Relaxed structures from a DFT study of Ni(acac)2 adsorbed on Al/Ni-terminated NiAl(110) precovered with 3.0 C2H5 per nm²

They can include metastable forms and reference structures, such as a clean host or a free molecule. Learned potentials proposed many of the starting structures, and made any amorphous part.

A slab (Al56C20H39Ni57O4, net moment 1.3 μB), relaxed in rev-vdW-DF2 with the first 56 atoms held:
176
Lattice="14.112 0 0 -4.704 11.6418 0 0 0 25" pbc="T T F"
Ni 0 0 6
Ni 7.056 0 6
Al 4.704 0.832 6
Al 11.76 0.832 6
Ni 2.352 1.663 6
Ni 9.408 1.663 6
Al 0 2.495 6
Al 7.056 2.495 6
Ni 4.704 3.326 6
Ni 11.76 3.326 6
Al 2.352 4.158 6
Al 9.408 4.158 6
Ni 0 4.989 6
Ni 7.056 4.989 6
Al -2.352 5.821 6
Al 4.704 5.821 6
Ni 2.352 6.652 6
Ni 9.408 6.652 6
Al 0 7.484 6
Al 7.056 7.484 6
Ni -2.352 8.316 6
Ni 4.704 8.316 6
Al 2.352 9.147 6
Al 9.408 9.147 6
Ni 0 9.979 6
Ni 7.056 9.979 6
Al -2.352 10.81 6
Al 4.704 10.81 6
Ni 3.528 0 8.037
Ni 10.584 0 8.037
Al 1.176 0.832 8.037
Al 8.232 0.832 8.037
Ni 5.88 1.663 8.037
Ni 12.936 1.663 8.037
Al 3.528 2.495 8.037
Al 10.584 2.495 8.037
Ni 1.176 3.326 8.037
Ni 8.232 3.326 8.037
Al -1.176 4.158 8.037
Al 5.88 4.158 8.037
Ni 3.528 4.989 8.037
Ni 10.584 4.989 8.037
Al 1.176 5.821 8.037
Al 8.232 5.821 8.037
Ni -1.176 6.652 8.037
Ni 5.88 6.652 8.037
Al 3.528 7.484 8.037
Al 10.584 7.484 8.037
Ni 1.176 8.316 8.037
Ni 8.232 8.316 8.037
Al -1.176 9.147 8.037
Al 5.88 9.147 8.037
Ni -3.528 9.979 8.037
Ni 3.528 9.979 8.037
Al 1.176 10.81 8.037
Al 8.232 10.81 8.037
Al 4.683 0.813 10.049
Al 0.005 2.506 10.006
Al 7.024 2.471 10.013
Ni 4.663 3.33 10.039
Ni 0.005 4.988 10
Al 0.007 7.466 10.001
Al 9.446 9.16 10.026
Ni -0.019 9.95 10.049
Ni 7.079 9.999 9.998
Ni 2.342 11.613 10.018
Ni 0.025 0.019 10.054
Al 11.734 0.823 10.079
Ni 2.323 1.652 10.064
Ni 9.405 1.676 10.07
Ni 11.737 3.312 10.103
Al 2.369 4.179 10.087
Al 9.427 4.163 10.104
Ni 7.079 4.994 10.082
Al 4.71 5.806 10.124
Al 11.742 5.8 10.081
Ni 9.408 6.621 10.132
Ni 2.396 6.66 10.115
Al 7.077 7.481 10.064
Ni -2.315 8.319 10.061
Ni 4.713 8.274 10.129
Al 2.388 9.145 10.077
Al -2.347 10.808 10.059
Al 4.712 10.807 10.114
Ni 13.017 1.692 11.896
Ni 1.146 3.288 11.935
Ni 8.159 3.266 11.907
Ni -1.129 6.678 11.924
Ni 1.097 8.277 11.892
Ni 8.33 8.388 11.924
Ni 5.847 1.638 11.964
Ni 5.944 6.655 12.033
Ni -3.465 10.002 12.007
Ni -1.228 11.608 12.009
Ni 10.603 0.029 12.117
Al 8.155 0.812 12.09
Al 3.514 2.45 12.13
Al 5.854 4.086 12.081
Al -1.14 4.175 12.121
Al 1.156 5.791 12.127
Al 10.625 7.51 12.126
Al 5.97 9.202 12.053
Ni 3.527 9.984 12.086
Al 1.126 10.812 12.114
Al 8.287 10.813 12.127
Al 10.533 2.486 12.245
Ni 3.516 4.965 12.219
Ni 10.628 4.98 12.207
Al 8.26 5.759 12.271
Al 3.572 7.483 12.288
Al 1.167 0.856 12.48
Al -1.158 9.114 12.479
H 6.166 6.781 13.865
H 3.154 9.744 13.904
C 10.628 1.333 14.036
C 7.207 6.338 13.983
C 3.427 8.649 14.031
H 11 0.275 14.052
C 10.839 4.827 14.24
Ni -2.344 10.798 14.189
C 3.42 5.093 14.257
O 1.171 0.829 14.379
H 11.501 1.873 14.441
H 7.765 7.21 14.365
H 2.481 8.264 14.447
O -1.154 9.126 14.385
H 11.778 4.306 14.502
H 10.033 4.167 14.594
H 2.495 5.619 14.556
H 4.25 5.744 14.572
H -0.323 2.928 14.668
H 6.584 4.347 14.696
H -2.495 6.822 14.715
H 0.34 7.028 14.722
H 5.489 9.002 14.709
H 8.68 0.656 14.765
H 2.686 3.08 14.751
H 4.444 3.235 14.822
H 9.861 6.703 14.848
H 8.904 2.401 14.924
C 9.429 1.435 14.99
C 3.501 3.771 15.018
C 10.799 6.147 15.008
C 7.11 5.247 15.059
C 4.533 8.601 15.091
O 3.638 0.222 15.329
C 0.261 0.983 15.326
C -0.198 9.017 15.294
H 8.111 4.917 15.379
H 4.726 7.576 15.443
O -3.586 9.771 15.406
H 6.18 1.332 15.453
C -0.106 2.403 15.615
C 0.167 7.609 15.645
C 0.028 11.466 15.807
C 0.425 10.091 15.891
H 9.742 1.29 16.04
H 6.573 5.605 15.956
H 7.756 8.964 16.013
H 4.265 9.209 15.975
C 9.493 10.204 15.977
C 9.099 11.582 16.023
H 0.766 2.913 16.058
H 3.445 3.939 16.113
H 10.887 5.975 16.101
H -0.69 7.138 16.154
C 5.677 0.878 16.327
H -0.958 2.481 16.302
H 1.046 7.559 16.301
H 1.272 9.864 16.541
H 13.004 0.198 16.718
C 8.609 9.2 16.675
H 5.118 1.676 16.833
H 9.164 8.273 16.865
H 6.447 0.467 16.993
H 8.194 9.596 17.612

A slab (Al56C20H39Ni57O4, net moment 1.4 μB), relaxed in rev-vdW-DF2 with the first 56 atoms held:
176
Lattice="14.112 0 0 -4.704 11.6418 0 0 0 25" pbc="T T F"
Ni 0 0 6
Ni 7.056 0 6
Al 4.704 0.832 6
Al 11.76 0.832 6
Ni 2.352 1.663 6
Ni 9.408 1.663 6
Al 0 2.495 6
Al 7.056 2.495 6
Ni 4.704 3.326 6
Ni 11.76 3.326 6
Al 2.352 4.158 6
Al 9.408 4.158 6
Ni 0 4.989 6
Ni 7.056 4.989 6
Al -2.352 5.821 6
Al 4.704 5.821 6
Ni 2.352 6.652 6
Ni 9.408 6.652 6
Al 0 7.484 6
Al 7.056 7.484 6
Ni -2.352 8.316 6
Ni 4.704 8.316 6
Al 2.352 9.147 6
Al 9.408 9.147 6
Ni 0 9.979 6
Ni 7.056 9.979 6
Al -2.352 10.81 6
Al 4.704 10.81 6
Ni 3.528 0 8.037
Ni 10.584 0 8.037
Al 1.176 0.832 8.037
Al 8.232 0.832 8.037
Ni 5.88 1.663 8.037
Ni 12.936 1.663 8.037
Al 3.528 2.495 8.037
Al 10.584 2.495 8.037
Ni 1.176 3.326 8.037
Ni 8.232 3.326 8.037
Al -1.176 4.158 8.037
Al 5.88 4.158 8.037
Ni 3.528 4.989 8.037
Ni 10.584 4.989 8.037
Al 1.176 5.821 8.037
Al 8.232 5.821 8.037
Ni -1.176 6.652 8.037
Ni 5.88 6.652 8.037
Al 3.528 7.484 8.037
Al 10.584 7.484 8.037
Ni 1.176 8.316 8.037
Ni 8.232 8.316 8.037
Al -1.176 9.147 8.037
Al 5.88 9.147 8.037
Ni -3.528 9.979 8.037
Ni 3.528 9.979 8.037
Al 1.176 10.81 8.037
Al 8.232 10.81 8.037
Al -0.017 2.46 10.024
Al 9.429 4.171 10.018
Ni 7.061 5.022 10.001
Al -2.343 5.811 10.021
Ni 9.41 6.66 10.012
Ni -2.368 8.32 10.007
Ni 4.717 8.295 10.042
Al 2.353 9.119 10.013
Al 9.407 9.14 10.033
Ni -0.028 9.978 10.017
Ni 9.398 11.611 10.049
Al 4.725 0.811 10.13
Al 11.763 0.822 10.055
Ni 2.402 1.646 10.127
Ni 9.418 1.672 10.141
Al 7.075 2.478 10.053
Ni 4.714 3.286 10.12
Ni 11.743 3.293 10.058
Al 2.375 4.133 10.098
Ni 0.033 4.983 10.106
Al 4.713 5.817 10.099
Ni 2.328 6.597 10.124
Al -0.008 7.463 10.064
Al 7.032 7.476 10.084
Ni 7.089 9.991 10.067
Al -2.334 10.821 10.083
Al 4.734 10.812 10.065
Ni 2.399 11.637 10.083
Ni 1.075 3.236 11.912
Ni 8.311 3.402 11.905
Ni 10.61 5.007 11.938
Ni 1.18 8.32 11.936
Ni 8.259 8.325 11.94
Ni -3.557 9.931 11.934
Ni 3.527 9.916 11.92
Ni 10.664 0.026 12.02
Ni 5.988 1.647 12.043
Ni 12.908 1.59 12.002
Al 5.975 4.188 12.038
Ni 3.571 4.97 12.037
Ni -1.251 6.624 11.95
Al 1.144 0.785 12.126
Al -1.201 4.112 12.12
Al 8.272 5.84 12.113
Al 3.524 7.478 12.123
Al -1.186 9.096 12.126
Al 5.888 9.181 12.116
Al 1.178 10.734 12.061
Ni 5.896 6.695 12.244
Al 10.575 7.477 12.175
Ni -1.181 11.583 12.203
Al 8.312 0.752 12.28
Al 3.58 2.452 12.266
Al 10.596 2.528 12.426
Al 1.133 5.832 12.4
Al 8.274 10.745 12.5
H 6.214 1.686 13.942
H 3.32 4.743 13.861
C 7.27 1.287 14.006
C 3.383 3.613 13.982
Ni 11.787 0.859 14.191
C -1.084 11.365 14.238
O 10.659 2.56 14.328
C 5.882 6.731 14.283
H 7.83 2.155 14.39
H 2.369 3.386 14.352
C 0.789 5.787 14.426
O 8.13 10.741 14.386
H -0.26 6.121 14.529
H -0.897 10.309 14.505
H 4.521 0.265 14.565
H 9.49 4.942 14.604
H 5.303 5.852 14.598
H 6.926 6.549 14.592
H 0.801 4.731 14.746
H 5.902 8.886 14.741
H 2.043 10.89 14.676
H -3.22 11.324 14.747
H 5.438 3.614 14.777
H 4.291 8.165 14.798
H 8.924 8.171 14.803
H 2.202 1.286 14.861
C 7.29 0.141 15.03
C 2.406 0.217 15.024
H 1.662 7.704 15.007
C 5.355 7.966 15.011
C 4.412 3.356 15.091
H 10.243 9.299 15.093
H 2.756 6.328 15.24
H 3.621 11.469 15.233
C 10.815 3.434 15.309
C 1.701 6.643 15.306
O 13.23 1.643 15.37
H 4.425 2.297 15.391
C 9.66 4.356 15.526
C 9.277 8.958 15.495
C 8.275 10.068 15.507
H 8.742 3.772 15.701
O 10.689 0.307 15.803
H 6.832 0.452 15.987
H 4.188 3.954 15.993
H 2.552 0.076 16.114
C -1.009 2.682 16.067
C 11.945 3.524 16.094
H 5.458 7.848 16.108
H 9.83 5.037 16.369
H 1.416 6.588 16.373
H 9.414 8.529 16.496
H 1.063 2.589 16.627
C 7.505 10.303 16.63
C 6.361 11.152 16.704
H 11.951 4.326 16.834
C 0.13 3.03 16.999
H 0.244 4.116 17.119
H 7.718 9.684 17.501
H 4.662 10.338 17.713
C 5.478 11.049 17.927
H -0.078 2.599 17.992
H 9.726 0.383 18.138
H 6.024 10.684 18.806

A slab (Al56C20H39Ni57O4, net moment 1.3 μB), relaxed in rev-vdW-DF2 with the first 56 atoms held:
176
Lattice="14.112 0 0 -4.704 11.6418 0 0 0 25" pbc="T T F"
Ni 0 0 6
Ni 7.056 0 6
Al 4.704 0.832 6
Al 11.76 0.832 6
Ni 2.352 1.663 6
Ni 9.408 1.663 6
Al 0 2.495 6
Al 7.056 2.495 6
Ni 4.704 3.326 6
Ni 11.76 3.326 6
Al 2.352 4.158 6
Al 9.408 4.158 6
Ni 0 4.989 6
Ni 7.056 4.989 6
Al -2.352 5.821 6
Al 4.704 5.821 6
Ni 2.352 6.652 6
Ni 9.408 6.652 6
Al 0 7.484 6
Al 7.056 7.484 6
Ni -2.352 8.316 6
Ni 4.704 8.316 6
Al 2.352 9.147 6
Al 9.408 9.147 6
Ni 0 9.979 6
Ni 7.056 9.979 6
Al -2.352 10.81 6
Al 4.704 10.81 6
Ni 3.528 0 8.037
Ni 10.584 0 8.037
Al 1.176 0.832 8.037
Al 8.232 0.832 8.037
Ni 5.88 1.663 8.037
Ni 12.936 1.663 8.037
Al 3.528 2.495 8.037
Al 10.584 2.495 8.037
Ni 1.176 3.326 8.037
Ni 8.232 3.326 8.037
Al -1.176 4.158 8.037
Al 5.88 4.158 8.037
Ni 3.528 4.989 8.037
Ni 10.584 4.989 8.037
Al 1.176 5.821 8.037
Al 8.232 5.821 8.037
Ni -1.176 6.652 8.037
Ni 5.88 6.652 8.037
Al 3.528 7.484 8.037
Al 10.584 7.484 8.037
Ni 1.176 8.316 8.037
Ni 8.232 8.316 8.037
Al -1.176 9.147 8.037
Al 5.88 9.147 8.037
Ni -3.528 9.979 8.037
Ni 3.528 9.979 8.037
Al 1.176 10.81 8.037
Al 8.232 10.81 8.037
Al 0 2.493 10.026
Al 7.044 2.466 10.026
Ni 4.674 3.316 10.039
Ni 11.761 3.331 10.043
Ni 0.007 4.98 10.002
Al 0.006 7.461 10.001
Al 9.446 9.164 10.027
Ni 7.075 10.003 10.011
Ni 2.367 11.614 10.048
Ni 0.02 0.021 10.07
Al 4.696 0.806 10.054
Al 11.738 0.811 10.09
Ni 2.326 1.645 10.066
Ni 9.409 1.637 10.051
Al 2.373 4.168 10.082
Al 9.434 4.161 10.096
Ni 7.095 4.981 10.09
Al 4.717 5.792 10.121
Al 11.74 5.805 10.081
Ni 2.4 6.649 10.114
Ni 9.402 6.633 10.132
Al 7.076 7.471 10.062
Ni -2.317 8.317 10.062
Ni 4.706 8.264 10.125
Al 2.38 9.138 10.068
Ni -0.019 9.948 10.05
Al -2.349 10.806 10.061
Al 4.717 10.795 10.113
Ni 12.966 1.693 11.939
Ni 8.212 3.246 11.937
Ni 1.153 3.285 11.937
Ni -1.131 6.67 11.925
Ni 1.096 8.267 11.892
Ni 8.325 8.401 11.925
Ni 5.878 1.623 11.974
Ni 5.945 6.632 12.029
Al 5.965 9.171 12.037
Ni -3.475 10.008 12.014
Ni -1.226 11.598 12.009
Al 3.529 2.432 12.125
Al 10.596 2.495 12.09
Al 5.877 4.066 12.078
Al -1.139 4.165 12.13
Al 1.158 5.782 12.12
Al 10.622 7.516 12.128
Ni 3.513 9.949 12.062
Al 1.131 10.802 12.119
Al 8.264 10.834 12.147
Al 8.203 0.812 12.156
Ni 3.527 4.927 12.21
Ni 10.633 4.997 12.214
Ni 10.566 0.015 12.256
Al 8.268 5.76 12.272
Al 3.567 7.45 12.281
Al 1.158 0.859 12.478
Al -1.16 9.108 12.475
H 6.161 6.744 13.858
H 3.208 9.707 13.904
C 7.209 6.32 13.984
C 3.407 8.595 14.027
Ni -2.331 10.795 14.19
C 10.472 0.001 14.291
C 10.802 4.895 14.252
C 3.461 4.998 14.25
O 1.195 0.835 14.373
H 7.746 7.203 14.371
H 2.432 8.267 14.422
O -1.158 9.108 14.38
H 11.738 4.374 14.521
H 9.99 4.231 14.583
H 2.527 5.5 14.559
H 4.28 5.662 14.56
H 6.64 11.05 14.614
H 4.874 11.071 14.577
H -0.339 2.929 14.673
H 2.787 2.958 14.737
H 6.614 4.319 14.693
H -2.54 6.894 14.729
H 0.309 6.99 14.707
H 5.485 8.765 14.741
H 9.584 1.943 14.793
H 11.362 1.942 14.78
H 4.539 3.164 14.793
H 9.815 6.773 14.84
C 10.476 1.337 15.029
C 3.584 3.673 14.999
C 10.75 6.218 15.012
C 7.118 5.229 15.062
C 4.49 8.454 15.104
O 3.658 0.195 15.344
C 0.32 1.017 15.35
C -0.213 8.978 15.298
H 8.119 4.917 15.395
O -3.561 9.792 15.434
H 6.26 1.223 15.524
H 4.582 7.415 15.453
C -0.034 2.444 15.617
C 0.138 7.563 15.636
C 0.034 11.419 15.837
H 6.562 5.58 15.95
C 0.412 10.039 15.915
H 0.865 2.979 15.964
H 4.263 9.08 15.986
C 9.545 10.249 16.036
H 10.481 1.184 16.127
H 3.531 3.83 16.096
H 10.825 6.049 16.106
H -0.725 7.094 16.137
H 7.823 8.989 16.095
C 9.178 11.633 16.086
H 1.014 7.499 16.293
C 5.693 0.81 16.379
H -0.828 2.54 16.368
H 1.247 9.795 16.573
H 13.11 0.269 16.804
H 5.139 1.64 16.837
C 8.663 9.26 16.759
H 9.226 8.347 16.988
H 6.411 0.388 17.094
H 8.231 9.685 17.676

A slab (Al56C20H39Ni57O4, net moment 1.3 μB), relaxed in rev-vdW-DF2 with the first 56 atoms held:
176
Lattice="14.112 0 0 -4.704 11.6418 0 0 0 25" pbc="T T F"
Ni 0 0 6
Ni 7.056 0 6
Al 4.704 0.832 6
Al 11.76 0.832 6
Ni 2.352 1.663 6
Ni 9.408 1.663 6
Al 0 2.495 6
Al 7.056 2.495 6
Ni 4.704 3.326 6
Ni 11.76 3.326 6
Al 2.352 4.158 6
Al 9.408 4.158 6
Ni 0 4.989 6
Ni 7.056 4.989 6
Al -2.352 5.821 6
Al 4.704 5.821 6
Ni 2.352 6.652 6
Ni 9.408 6.652 6
Al 0 7.484 6
Al 7.056 7.484 6
Ni -2.352 8.316 6
Ni 4.704 8.316 6
Al 2.352 9.147 6
Al 9.408 9.147 6
Ni 0 9.979 6
Ni 7.056 9.979 6
Al -2.352 10.81 6
Al 4.704 10.81 6
Ni 3.528 0 8.037
Ni 10.584 0 8.037
Al 1.176 0.832 8.037
Al 8.232 0.832 8.037
Ni 5.88 1.663 8.037
Ni 12.936 1.663 8.037
Al 3.528 2.495 8.037
Al 10.584 2.495 8.037
Ni 1.176 3.326 8.037
Ni 8.232 3.326 8.037
Al -1.176 4.158 8.037
Al 5.88 4.158 8.037
Ni 3.528 4.989 8.037
Ni 10.584 4.989 8.037
Al 1.176 5.821 8.037
Al 8.232 5.821 8.037
Ni -1.176 6.652 8.037
Ni 5.88 6.652 8.037
Al 3.528 7.484 8.037
Al 10.584 7.484 8.037
Ni 1.176 8.316 8.037
Ni 8.232 8.316 8.037
Al -1.176 9.147 8.037
Al 5.88 9.147 8.037
Ni -3.528 9.979 8.037
Ni 3.528 9.979 8.037
Al 1.176 10.81 8.037
Al 8.232 10.81 8.037
Al 4.682 0.812 10.049
Al 0.005 2.506 10.006
Al 7.024 2.471 10.013
Ni 4.662 3.329 10.039
Ni 0.005 4.988 10.001
Al 0.007 7.466 10.001
Al 9.446 9.16 10.026
Ni -0.019 9.949 10.05
Ni 7.079 9.999 9.998
Ni 2.342 11.613 10.018
Ni 0.025 0.019 10.055
Al 11.734 0.822 10.079
Ni 2.323 1.652 10.063
Ni 9.405 1.676 10.07
Ni 11.737 3.312 10.104
Al 2.369 4.179 10.088
Al 9.427 4.163 10.105
Ni 7.079 4.994 10.082
Al 4.711 5.805 10.124
Al 11.742 5.8 10.081
Ni 9.408 6.621 10.132
Ni 2.396 6.659 10.115
Al 7.078 7.481 10.064
Ni -2.315 8.318 10.061
Ni 4.713 8.274 10.129
Al 2.388 9.144 10.077
Al -2.347 10.808 10.06
Al 4.712 10.807 10.114
Ni 13.017 1.691 11.897
Ni 1.146 3.287 11.937
Ni 8.159 3.266 11.907
Ni -1.129 6.678 11.924
Ni 1.097 8.277 11.892
Ni 8.33 8.388 11.924
Ni 5.846 1.638 11.964
Ni 5.944 6.655 12.032
Ni -3.465 10.002 12.008
Ni -1.23 11.608 12.011
Ni 10.602 0.028 12.118
Al 8.155 0.812 12.09
Al 3.513 2.45 12.13
Al 5.853 4.085 12.081
Al -1.14 4.174 12.122
Al 1.156 5.79 12.127
Al 10.625 7.509 12.126
Al 5.97 9.202 12.053
Ni 3.526 9.985 12.086
Al 1.125 10.812 12.115
Al 8.286 10.813 12.127
Al 10.532 2.486 12.245
Ni 3.518 4.965 12.22
Ni 10.629 4.98 12.207
Al 8.26 5.759 12.271
Al 3.572 7.483 12.289
Al 1.166 0.855 12.484
Al -1.158 9.113 12.479
H 6.166 6.779 13.866
H 3.157 9.745 13.904
C 10.623 1.333 14.036
C 7.207 6.337 13.983
C 3.425 8.648 14.031
H 10.995 0.275 14.055
C 10.841 4.827 14.24
Ni -2.345 10.793 14.19
C 3.43 5.092 14.258
O 1.163 0.817 14.384
H 11.496 1.873 14.442
H 7.764 7.209 14.366
H 2.478 8.267 14.446
O -1.15 9.124 14.384
H 11.781 4.308 14.502
H 10.036 4.166 14.595
H 2.515 5.633 14.558
H 4.271 5.728 14.572
H -0.345 2.906 14.67
H 6.583 4.346 14.696
H -2.497 6.824 14.716
H 0.347 7.029 14.722
H 5.488 8.996 14.712
H 8.672 0.659 14.764
H 2.664 3.09 14.75
H 4.423 3.216 14.82
H 8.9 2.404 14.921
H 9.86 6.701 14.851
C 9.423 1.437 14.988
C 3.49 3.768 15.017
C 10.798 6.147 15.009
C 7.112 5.244 15.059
C 4.531 8.596 15.092
O 3.631 0.217 15.336
C 0.256 0.968 15.334
C -0.199 9.014 15.298
H 8.113 4.912 15.375
H 4.721 7.57 15.443
O -3.575 9.761 15.415
H 6.173 1.329 15.488
C -0.121 2.387 15.618
C 0.168 7.606 15.646
C 0.017 11.462 15.822
C 0.418 10.088 15.903
H 9.734 1.292 16.039
H 6.578 5.602 15.958
H 4.263 9.203 15.977
C 9.508 10.191 15.995
C 9.105 11.565 16.037
H 0.748 2.905 16.056
H 3.438 3.935 16.113
H 10.888 5.974 16.101
H -0.691 7.13 16.148
H 7.789 8.924 16.051
H -0.971 2.461 16.308
H 1.043 7.555 16.306
C 5.659 0.874 16.354
H 1.26 9.859 16.557
H 13.012 0.18 16.737
C 8.639 9.182 16.707
H 5.092 1.67 16.855
H 9.209 8.267 16.908
H 6.421 0.462 17.029
H 8.222 9.586 17.64

A slab (Al56C20H39Ni57O4), relaxed in rev-vdW-DF2 with the first 56 atoms held:
176
Lattice="14.112 0 0 -4.704 11.6418 0 0 0 25" pbc="T T F"
Ni 0 0 6
Ni 7.056 0 6
Al 4.704 0.832 6
Al 11.76 0.832 6
Ni 2.352 1.663 6
Ni 9.408 1.663 6
Al 0 2.495 6
Al 7.056 2.495 6
Ni 4.704 3.326 6
Ni 11.76 3.326 6
Al 2.352 4.158 6
Al 9.408 4.158 6
Ni 0 4.989 6
Ni 7.056 4.989 6
Al -2.352 5.821 6
Al 4.704 5.821 6
Ni 2.352 6.652 6
Ni 9.408 6.652 6
Al 0 7.484 6
Al 7.056 7.484 6
Ni -2.352 8.316 6
Ni 4.704 8.316 6
Al 2.352 9.147 6
Al 9.408 9.147 6
Ni 0 9.979 6
Ni 7.056 9.979 6
Al -2.352 10.81 6
Al 4.704 10.81 6
Ni 3.528 0 8.037
Ni 10.584 0 8.037
Al 1.176 0.832 8.037
Al 8.232 0.832 8.037
Ni 5.88 1.663 8.037
Ni 12.936 1.663 8.037
Al 3.528 2.495 8.037
Al 10.584 2.495 8.037
Ni 1.176 3.326 8.037
Ni 8.232 3.326 8.037
Al -1.176 4.158 8.037
Al 5.88 4.158 8.037
Ni 3.528 4.989 8.037
Ni 10.584 4.989 8.037
Al 1.176 5.821 8.037
Al 8.232 5.821 8.037
Ni -1.176 6.652 8.037
Ni 5.88 6.652 8.037
Al 3.528 7.484 8.037
Al 10.584 7.484 8.037
Ni 1.176 8.316 8.037
Ni 8.232 8.316 8.037
Al -1.176 9.147 8.037
Al 5.88 9.147 8.037
Ni -3.528 9.979 8.037
Ni 3.528 9.979 8.037
Al 1.176 10.81 8.037
Al 8.232 10.81 8.037
Ni 9.439 1.671 9.985
Ni -0.014 4.976 10.031
Ni 7.076 4.971 10.017
Al 4.721 5.808 10.029
Ni 9.419 6.627 10.016
Ni 2.355 6.657 10.006
Al 2.364 9.131 10.044
Al -2.352 10.785 10.017
Al 4.711 10.799 10.023
Ni 9.398 11.592 10.034
Al 4.719 0.813 10.147
Al 11.789 0.82 10.061
Ni 2.42 1.677 10.108
Al -0.016 2.473 10.072
Al 7.059 2.485 10.071
Ni 4.694 3.284 10.142
Ni 11.789 3.285 10.093
Al 2.361 4.159 10.071
Al 9.427 4.153 10.059
Al 11.765 5.794 10.065
Al 0.007 7.462 10.062
Al 7.078 7.468 10.075
Ni -2.333 8.308 10.067
Ni 4.76 8.314 10.088
Al 9.417 9.116 10.055
Ni 7.04 9.948 10.116
Ni 0.012 9.976 10.114
Ni 2.341 11.625 10.06
Ni 1.152 3.352 11.949
Ni 3.579 5.032 11.946
Ni 3.574 9.943 11.914
Ni 5.868 11.599 11.909
Al 1.123 0.884 11.986
Ni 8.269 3.33 11.981
Ni 10.598 4.955 12.001
Ni -1.169 6.616 11.988
Ni 5.889 6.62 11.952
Ni 1.199 8.311 11.971
Ni 8.263 8.295 11.987
Ni -3.547 9.937 11.984
Ni -1.329 11.576 11.981
Al 8.322 0.83 12.058
Ni 5.991 1.664 12.059
Al 3.521 7.467 12.146
Ni 12.867 1.558 12.164
Al 10.559 2.487 12.155
Al -1.166 4.136 12.225
Al 5.933 4.167 12.151
Al 1.2 5.822 12.171
Al 8.248 5.809 12.213
Al 10.584 7.42 12.151
Al -1.145 9.078 12.191
Al 8.251 10.784 12.174
Al 1.26 10.784 12.265
Al 3.528 2.529 12.416
Al 5.897 9.102 12.543
C -1.944 10.301 13.769
H -1.711 11.395 13.881
C 5.925 0.273 14.027
C 12.943 0.602 14.045
H 5.868 1.399 13.973
H -3.047 10.27 13.951
H 8.566 11.187 14.234
H -0.301 1.172 14.414
H 4.955 0.016 14.473
H 10.829 0.332 14.549
C 3.34 2.576 14.46
H 8.043 0.252 14.643
H 2.285 2.863 14.614
C 5.729 9.148 14.59
H 8.222 2.941 14.743
H 8.92 8.511 14.728
H -0.173 9.516 14.834
H 4.948 9.885 14.838
C 11.716 0.868 14.922
H 3.452 1.555 14.865
H 4.08 4.589 14.887
C -1.268 9.553 14.943
H 11.478 1.939 14.962
H 5.323 3.335 15.022
H 6.163 7.032 14.958
H 4.444 7.415 14.956
H 1.574 7.701 14.974
H -1.617 8.516 15.022
H 6.681 9.564 14.961
C 2.352 11.549 14.998
H 2.436 10.457 15.125
C 4.255 3.548 15.207
C 5.433 7.803 15.253
O 11 6.763 15.578
O 10.622 4.065 15.709
Ni -2.072 5.242 15.707
O -0.664 6.425 15.726
C 9.725 6.814 15.738
C 8.431 3.22 15.796
C 9.38 4.381 15.789
C 8.891 5.694 15.835
C 9.143 8.198 15.768
H -1.494 10.06 15.899
H 6.891 0.357 15.993
H 11.898 0.539 15.963
H 7.821 5.848 15.961
C 0.551 6.154 16.041
C 1.489 7.328 16.012
O -1.056 3.749 16.084
H 0.482 1.637 16.243
H 9.872 8.906 16.188
H 8.888 2.353 16.289
H 4.107 3.502 16.302
H 7.477 3.476 16.275
H 8.207 8.23 16.34
C 0.18 3.76 16.437
C 1.013 4.883 16.403
H 2.488 7.061 16.377
H 5.435 7.876 16.357
H 1.079 8.148 16.621
H 2.056 4.771 16.69
C 0.699 2.445 16.957
H 1.777 2.478 17.15
H 0.169 2.2 17.891
